Simulation summary

r²SCAN gives K2CdPt2O6 (C2/m) an average net Bader charge per K atom of 0.86 e, an average net Bader charge per Cd atom of 1.28 e, an average net Bader charge per Pt atom of 1.51 e and an average net Bader charge per O atom of -1.00 e. r²SCAN gives Mg2CoRuGe2 (Ibam) an average net Bader charge per Mg atom of 1.59 e, an average net Bader charge per Co atom of -0.45 e, an average net Bader charge per Ru atom of -0.97 e and an average net Bader charge per Ge atom of -0.88 e. r²SCAN gives Ti2Al (P63/mmc) an average net Bader charge per Ti atom of 0.69 e and an average net Bader charge per Al atom of -1.37 e. r²SCAN predicts that Rh6IrCu (C2/m) has an average net Bader charge per Rh atom of -0.01 e, an average net Bader charge per Ir atom of -0.14 e and an average net Bader charge per Cu atom of 0.22 e. r²SCAN gives ZrCo2Zn (P4/mmm) an average net Bader charge per Zr atom of 1.39 e, an average net Bader charge per Co atom of -0.62 e and an average net Bader charge per Zn atom of -0.16 e. r²SCAN gives LiMoO2(AsO4) (P21) an average net Bader charge per Li atom of 0.92 e, an average net Bader charge per Mo atom of 2.84 e, an average net Bader charge per As atom of 2.88 e and an average net Bader charge per O atom of -1.11 e. r²SCAN gives Mn2VGe (Fm-3m) an average net Bader charge per Mn atom of 0.19 e, an average net Bader charge per V atom of 0.61 e and an average net Bader charge per Ge atom of -0.99 e. r²SCAN gives LaIrSiP (P4/nmm) an average net Bader charge per La atom of 1.70 e, an average net Bader charge per Ir atom of -1.52 e, an average net Bader charge per Si atom of 1.50 e and an average net Bader charge per P atom of -1.68 e. r2SCAN+rVV10 predicts that C5H3AgBrNO3S (C2/c) has an average net Bader charge per Br atom of -0.03 e. r2SCAN+rVV10 predicts that Nb2NiS6 (C2/m) has an average net Bader charge per Ni atom of 0.50 e, an average net Bader charge per Nb atom of 1.94 e and an average net Bader charge per S atom of -0.73 e. r2SCAN+rVV10 predicts that C7H7NO2 (P21) has an average net Bader charge per C atom of 0.39 e, an average net Bader charge per H atom of 0.15 e, an average net Bader charge per O atom of -1.24 e and an average net Bader charge per N atom of -1.33 e. r2SCAN+rVV10 predicts that BeH2Br2 (C2/c) has an average net Bader charge per Be atom of 1.69 e, an average net Bader charge per H atom of 0.00 e and an average net Bader charge per Br atom of -0.84 e.